Calculated properties

KTaCl$_{2}$F$_{4}$ (P4$_{2}$/mcm, tetragonal) was studied in r²SCAN, where its K 3p orbital occupancy per atom equals 6.0, its occupied K 3p band center relative to the valence band maximum equals -10.43 eV, its Ta 5d orbital occupancy per atom equals 2.2, its occupied Ta 5d band center relative to the valence band maximum equals -3.58 eV, its Cl 3p orbital occupancy per atom equals 5.4 and its occupied Cl 3p band center relative to the valence band maximum equals -0.73 eV.

Cs$_{3}$BiF$_{7}$ (Cm, monoclinic) was studied in r²SCAN, where its Cs 5p orbital occupancy per atom equals 5.9, its occupied Cs 5p band center relative to the valence band maximum equals -6.57 eV, its Bi 6s orbital occupancy per atom equals 1.5, its occupied Bi 6s band center relative to the valence band maximum equals -8.11 eV, its Bi 6p orbital occupancy per atom equals 0.9 and its occupied Bi 6p band center relative to the valence band maximum equals -4.58 eV.

Within r²SCAN, Nb$_{3}$B$_{3}$C (Cmcm, orthorhombic) is found to have a Nb 4d orbital occupancy per atom of 4.1, a centroid of the occupied Nb 4d PDOS (E$_{F}$ = 0) of -3.95 eV, a B 2p orbital occupancy per atom of 2.4, a C 2p orbital occupancy per atom of 3.2 and a centroid of the occupied C 2p PDOS (E$_{F}$ = 0) of -4.49 eV.

Within r²SCAN, Pd$_{2}$AsSe (P2$_{1}$/c, monoclinic) is found to have a Se 4p orbital occupancy per atom of 4.4 and a centroid of the occupied Se 4p PDOS (E$_{F}$ = 0) of -3.90 eV.

CrNiAs (Pnma, orthorhombic) was studied in r²SCAN, where its Cr 3d orbital occupancy per atom equals 5.1, its centroid of the occupied Cr 3d PDOS (E$_{F}$ = 0) equals -2.08 eV, its Ni 3d orbital occupancy per atom equals 8.9, its centroid of the occupied Ni 3d PDOS (E$_{F}$ = 0) equals -2.20 eV, its As 4s orbital occupancy per atom equals 1.6 and its centroid of the occupied As 4s PDOS (E$_{F}$ = 0) equals -12.64 eV.

Within r2SCAN+rVV10, C7H7N3O (P21/c) is found to have a N 2p orbital occupancy per atom of 3.1 and an occupied N 2p band center relative to the valence band maximum of -4.36 eV.

Within r²SCAN, Nb10Ga6N (P-31m) is found to have a Nb 4d orbital occupancy per atom of 4.1, a centroid of the occupied Nb 4d PDOS (E$_{F}$ = 0) of -2.13 eV, a Ga 4s orbital occupancy per atom of 1.0, a centroid of the occupied Ga 4s PDOS (E$_{F}$ = 0) of -6.93 eV, a Ga 4p orbital occupancy per atom of 2.3 and a centroid of the occupied Ga 4p PDOS (E$_{F}$ = 0) of -2.55 eV.

Within r²SCAN, Rb$_{2}$UB$_{2}$O$_{7}$ (C2/c, monoclinic) is found to have a Rb 4p orbital occupancy per atom of 6.0, an occupied Rb 4p band center relative to the valence band maximum of -8.60 eV, a U 6d orbital occupancy per atom of 1.7, an occupied U 6d band center relative to the valence band maximum of -3.26 eV, a U 5f orbital occupancy per atom of 2.5 and an occupied U 5f band center relative to the valence band maximum of -1.61 eV.

Rb$_{2}$Be$_{2}$Si$_{2}$O$_{7}$ (Pnn2, orthorhombic) was studied in r²SCAN, where its Rb 4p orbital occupancy per atom equals 5.9, its occupied Rb 4p band center relative to the valence band maximum equals -8.55 eV, its Si 3p orbital occupancy per atom equals 0.9, its occupied Si 3p band center relative to the valence band maximum equals -4.05 eV, its O 2p orbital occupancy per atom equals 5.2 and its occupied O 2p band center relative to the valence band maximum equals -2.29 eV.

Sr$_{4}$Ti$_{5}$Si$_{4}$O$_{22}$ (C2/m, monoclinic) was studied in r²SCAN, where its Ti 3d orbital occupancy per atom equals 1.9, its occupied Ti 3d band center relative to the valence band maximum equals -3.30 eV, its Si 3p orbital occupancy per atom equals 0.9, its occupied Si 3p band center relative to the valence band maximum equals -4.15 eV, its O 2p orbital occupancy per atom equals 5.1 and its occupied O 2p band center relative to the valence band maximum equals -2.45 eV.

ScNi8In3 (P3m1) was studied in r²SCAN, where its In 5p orbital occupancy per atom equals 2.4 and its centroid of the occupied In 5p PDOS (E$_{F}$ = 0) equals -4.17 eV.

LaAlTe3 (C2/m) was studied in r2SCAN+rVV10, where its Te 5p orbital occupancy per atom equals 4.5 and its occupied Te 5p band center relative to the valence band maximum equals -2.27 eV.

Within r²SCAN, TlY$_{3}$O$_{6}$ (R$\bar{3}$, rhombohedral) is found to have an O 2p orbital occupancy per atom of 4.9 and an occupied O 2p band center relative to the valence band maximum of -1.67 eV.

Within r²SCAN, Tl2F5 (C2/c) is found to have a Tl 6s orbital occupancy per atom of 0.9, a centroid of the occupied Tl 6s PDOS (E$_{F}$ = 0) of -5.97 eV, a Tl 6p orbital occupancy per atom of 0.6, a centroid of the occupied Tl 6p PDOS (E$_{F}$ = 0) of -5.74 eV, a F 2p orbital occupancy per atom of 5.5 and a centroid of the occupied F 2p PDOS (E$_{F}$ = 0) of -5.01 eV.

Within r²SCAN, Ti$_{2}$Nb$_{2}$In (C2/m, monoclinic) is found to have an In 5p orbital occupancy per atom of 2.6 and a centroid of the occupied In 5p PDOS (E$_{F}$ = 0) of -2.74 eV.

Within r²SCAN, Gd$_{2}$Ti$_{2}$O$_{7}$ (Cmc2$_{1}$, orthorhombic) is found to have a Gd 5d orbital occupancy per atom of 1.1, an occupied Gd 5d band center relative to the valence band maximum of -2.80 eV, a Gd 4f orbital occupancy per atom of 7.1, an occupied Gd 4f band center relative to the valence band maximum of -2.65 eV, a Ti 3d orbital occupancy per atom of 2.0 and an occupied Ti 3d band center relative to the valence band maximum of -2.99 eV.

CaHf2Ni9 (R-3m) was studied in r²SCAN, where its Hf 5d orbital occupancy per atom equals 3.1, its centroid of the occupied Hf 5d PDOS (E$_{F}$ = 0) equals -2.94 eV, its Ni 3d orbital occupancy per atom equals 8.9 and its centroid of the occupied Ni 3d PDOS (E$_{F}$ = 0) equals -2.08 eV.

Li$_{4}$Dy$_{3}$BiS$_{8}$ (R$\bar{3}$m, rhombohedral) was studied in r²SCAN, where its Dy 5d orbital occupancy per atom equals 1.8, its Bi 6s orbital occupancy per atom equals 2.0, its occupied Bi 6s band center relative to the valence band maximum equals -9.46 eV, its Bi 6p orbital occupancy per atom equals 2.1, its S 3p orbital occupancy per atom equals 4.9 and its occupied S 3p band center relative to the valence band maximum equals -2.01 eV.

CsUPuO$_{6}$ (Imma, orthorhombic) was studied in r2SCAN+U, where its Pu 6d orbital occupancy per atom equals 1.5, its occupied Pu 6d band center relative to the valence band maximum equals -3.38 eV, its Pu 5f orbital occupancy per atom equals 4.6, its occupied Pu 5f band center relative to the valence band maximum equals -1.82 eV, its O 2p orbital occupancy per atom equals 4.6 and its occupied O 2p band center relative to the valence band maximum equals -2.43 eV.

Within r2SCAN+U, CuNiGaF6 (P-31c) is found to have a Ga 4p orbital occupancy per atom of 0.5, an occupied Ga 4p band center relative to the valence band maximum of -8.53 eV, a F 2p orbital occupancy per atom of 5.6 and an occupied F 2p band center relative to the valence band maximum of -7.20 eV.

Within r²SCAN, Cs$_{3}$KCr$_{2}$O$_{8}$ (P$\bar{3}$m1, trigonal) is found to have a Cs 5p orbital occupancy per atom of 5.9, an occupied Cs 5p band center relative to the valence band maximum of -6.01 eV, a K 3p orbital occupancy per atom of 6.0, an occupied K 3p band center relative to the valence band maximum of -11.13 eV, a Cr 3d orbital occupancy per atom of 3.9 and an occupied Cr 3d band center relative to the valence band maximum of -3.13 eV.

K3PuO4(OH)2·2H2O (P21/c) was studied in r2SCAN+U, where its O 2p orbital occupancy per atom equals 4.8, its occupied O 2p band center relative to the valence band maximum equals -2.39 eV, its H 1s orbital occupancy per atom equals 0.4 and its occupied H 1s band center relative to the valence band maximum equals -6.45 eV.

Within r2SCAN+rVV10, C$_{13}$H$_{6}$O$_{4}$S$_{5}$ (Cm, monoclinic) is found to have a C 2p orbital occupancy per atom of 2.6, an occupied C 2p band center relative to the valence band maximum of -5.67 eV, a H 1s orbital occupancy per atom of 0.7, an occupied H 1s band center relative to the valence band maximum of -7.18 eV, an O 2p orbital occupancy per atom of 4.3 and an occupied O 2p band center relative to the valence band maximum of -5.26 eV.

Within r2SCAN+U, Fe$_{5}$Nb(PO$_{4}$)$_{6}$ (P1, triclinic) is found to have a Fe 3d orbital occupancy per atom of 5.8, an occupied Fe 3d band center relative to the valence band maximum of -5.41 eV, a Nb 4d orbital occupancy per atom of 2.5, an occupied Nb 4d band center relative to the valence band maximum of -6.17 eV, a P 3p orbital occupancy per atom of 1.0 and an occupied P 3p band center relative to the valence band maximum of -6.39 eV.